Calculated properties

When a (110)-oriented cubic Ti$_{3}$In surface [Fm$\bar{3}$m] (9.3 Å thick film) is calculated with AM05 (remark: doubtful: it includes the strain energy of another functional's geometry), the surface energy is 1.60 J/m2.

We ran DFT (PBEsol) on a (100)-oriented orthorhombic Pb$_{2}$SeTe surface [Pmmn] (4.4 Å thick film) and found that its surface energy is 0.25 J/m2.